When the gas-phase dissociation Zr(MeCp)2Me⁻ → Zr(MeCp)Me⁻ + MeCp is calculated with ωB97M-V//ωB97X-D3(BJ) (remark: not checked against measurements; a ground state's spin is unsure), the energy change on dissociation at 0 K is 4.61 eV. When the reaction Hf(NMe2)4 → C8H23HfN4* + H* (by C-H scission; Hf(NMe2)4 = tetrakis(dimethylamido)hafnium) at a full inhibitor layer of C6H6 (bound by C6H6 → C6H5* + ½ H2; 2.7 per nm²) on clean W(110) (surface cell area 1.48 nm², p = 10 Pa) is calculated with transition-state theory on optB88-vdW//r²SCAN+rVV10 (remark: not checked against measurements; a product has no bond to the surface, and might desorb; assumes that the H is carried off; with estimated vibrations), the log10 of the net turnover frequency in s⁻¹ at 150 °C, neglecting competing reactions is -11.1, the log10 of the net turnover frequency in s⁻¹ at 250 °C, neglecting competing reactions is -10.3 and the log10 of the net turnover frequency in s⁻¹ at 350 °C, neglecting competing reactions is -9.7. When Si–O bond cleavage in Si(OSiH₃)₃-OH (a cluster model of SiO₂) by aqueous F⁻ in the presence of NH₄⁺ (extra explicit H2O: 3, etchant: 1 mol/L, preassociated, mechanism: associative, path: alternative to lowest found) is calculated with ωB97M-V/C-PCM//B3LYP-D4 (remark: this method missed its lab check), the Gibbs energy of activation at 25 °C taken as the largest increase from the reactants or any preceding minimum is 68.3 kJ mol⁻¹. We ran rev-vdW-DF2//r²SCAN+rVV10 on the reaction Sn (second layer) + Ge (top layer) → Sn (top layer) + Ge (second layer) (direct exchange between the top two layers; the two bonded atoms swap places directly, with no adatom or vacancy to help) on clean Ge(001)-(2×1) (2.56 nm² supercell) (remark: not checked against measurements; a bare dimer is flat rather than buckled in some state; a structure isn't fully relaxed; its electronic state is in doubt) and found that its forward reaction barrier, Ea,fwd is 0.98 eV, its activation energy of the reverse reaction is 1.20 eV and its overall activation energy, largest rise from any state to a later one is 1.01 eV. When zinc blende AlN with Mg on 4.17% of the cation sites and Si on 4.17% of the cation sites (stress-free, one quasi-random Al44Mg2Si2N48 cell) is calculated with DFT (PBEsol) (remark: not checked against measurements), the ΔE relative to wurtzite is 52.0 meV per formula unit. When the gas-phase dissociative electron attachment e⁻ + InMe2(vinyl) → InMe(vinyl) + CH3⁻ is calculated with r²SCAN-D4//ωB97X-D3(BJ) (remark: not checked against measurements), the thermodynamic threshold energy at 0 K is 2.56 eV. When a polar orthorhombic ZrO₂(001) thin film (space group Pca2_1) with silicon-terminated NiSi₂(001) top and bottom electrodes shorted together (tFE = 8 cation layers, NiSi₂ (fluorite type) strained to match the FE, single domain, abrupt electrode/FE interfaces, P = 0 for cubic fluorite) is calculated with RPBE on r²SCAN+rVV10 geometries (remark: the same calculation in r2SCAN+rVV10 missed its lab check; the electrode is strained by up to 5.8%; an electrode reconstructed; includes any change in the interface's bonding), the switching-induced shift of the electron injection barrier (P away from minus toward the electrode) is 0.09 eV. When wurtzite AlN co-doped with Zn (16.7% of cation sites) and Hf (16.7% of cation sites) (zero external stress, single Al₃₂Zn₈Hf₈N₄₈ SQS cell, lowest-lying free (unconstrained) switching path found, 48-f.u. cell) is calculated with DFT (PBEsol) (remark: not checked against measurements), the polarisation switching barrier is 70.8 meV per formula unit. When the reaction O-H* + HfI4 → O-HfI3* + HI on hydroxylated monoclinic ZrO2(-111), with 4.5 bridging OH per nm² (1.33 nm² cell, gas at 10 Pa) is calculated with transition-state theory on optB88-vdW//r²SCAN+rVV10 (remark: not checked against measurements; other bonds change too), the activation energy from the local Arrhenius slope for gaseous product desorption at 250 °C is 0.53 eV and the decadic logarithm of the rate constant for release of the gaseous product from the surface in s⁻¹ at 250 °C is 10.1. We ran HSE06 hybrid DFT on interstitial H near the interface of HfO2/SiO2 on Si0.5Ge0.5(001) strained to Si (6.7 Å into the Si0.5Ge0.5 from interface 1, the upper (001) face of Si0.5Ge0.5 against SiO2, bonded to 1 Ge + 1 Si at charge +1, bonded to 1 Si at charge -1) (remark: one site in one model; a metastable level; includes a wider rearrangement of the stack; its depth differs with its charge; this method missed its lab check) and found that its (+1/0) charge transition level above the VBM of Si₀.₅Ge₀.₅ is 0.56 eV, its conduction band minimum of Si₀.₅Ge₀.₅ minus the (+1/0) charge transition level is 0.17 eV, its ε(+1/0) − E_VBM, a-SiO₂ is 5.07 eV, its (+1/0) charge transition level below the CBM of amorphous SiO₂ is 2.40 eV, its ε(+1/0) − E_VBM, a-HfO₂ is 4.29 eV and its (+1/0) charge transition level below the CBM of amorphous HfO₂ is 1.26 eV. We ran r2SCAN meta-GGA on an In atom (bonded to 5 O and 1 H; to 6 O without the defect; 2.07 Å from the defect) at an O vacancy holding two H (charge 0; as two H on metals; the missing O was bonded to 2 In and 2 Ga; nearest metals Ga at 2.1 Å, In at 2.1 Å, Ga at 2.2 Å, In at 2.5 Å and Ga at 3.3 Å) in amorphous InGaO_x (In/Ga = 3/1) (remark: such values missed their lab check, which had only other elements; a learned potential made the glass; the sign means little, as η is near 1) and found that its ¹¹⁵In nuclear quadrupole coupling constant (C_Q) is -213 MHz and its quadrupolar asymmetry parameter ηQ is 0.97. When 4H-silicon carbide (4H, hexagonal C site) is calculated with HSE06 hybrid DFT, the minimum principal value of the onsite force-constant tensor Φii of the carbon atom is 25.8 eV/Å², the on-site IFC of C (intermediate axis) is 26.3 eV/Å² and the C self-force constant along the stiffest principal axis is 26.3 eV/Å².